With r²SCAN on HSE06 geometries, we obtain for substitutional Cr on the Ga site in zinc-blende gallium(III) phosphide (F4̄3m) (charge -2, spin 5/2, about Td symmetry, nucleus: P with 3 Ga at 2.31 Å and 1 Cr at 2.40 Å, 2.4 Å from the atom with the most spin, mean of 4 alike) (remark: the isotropic part lacks core polarization) an isotropic ³¹P hyperfine coupling a of -36.9 MHz and an axial ³¹P hyperfine coupling b (A∥ = a + 2b) of -0.72 MHz.